[rev-vdW-DF2] bare tetragonal SrTiO3(001), SrO-ended, ordered monolayer of the sulfonic acid C18H38O3S (R-SO3H → RSO3* + H*, R = octadecyl, H* on a surface anion), molecules packed at 4.95 per nm², 3 to a cell (remark: this kind of calculation missed its lab check): SAM thickness (uncoated surface's top atom to molecules' top atom, H atoms excluded) = 22.9 angstrom
[rev-vdW-DF2] bare (010) facet of the β polymorph of Ga2O3, ordered monolayer of the thiol C12H26S (R-SH → RS* + H*, R = dodecyl, H* on a surface anion), molecules packed at 4.37 per nm², 3 to a cell (remark: this kind of calculation missed its lab check; includes a rearrangement of the surface): SAM thickness (uncoated surface's top atom to molecules' top atom, H atoms excluded) = 13.8 angstrom
[rev-vdW-DF2] (111) face of bare gold, ordered monolayer of the phosphonic acid C2H7O3P (R-PO(OH)2 → RPO3H* + ½ H2, R = ethyl), molecules packed at 3.43 per nm², 1 to a cell (remark: this kind of calculation missed its lab check; without the herringbone reconstruction): SAM thickness (uncoated surface's top atom to molecules' top atom, H atoms excluded) = 4.5 angstrom
[rev-vdW-DF2] hydroxylated monoclinic HfO2(-111) with 2.3 terminal and 2.3 bridging OH per nm², ordered monolayer of the aminosilane C22H49NSi (O-H* + R-SiMe2(NMe2) → O-SiMe2R* + HNMe2, R = octadecyl), molecules packed at 2.29 per nm², 1 to a cell (remark: this kind of calculation missed its lab check): SAM thickness (uncoated surface's top atom to molecules' top atom, H atoms excluded) = 11.3 angstrom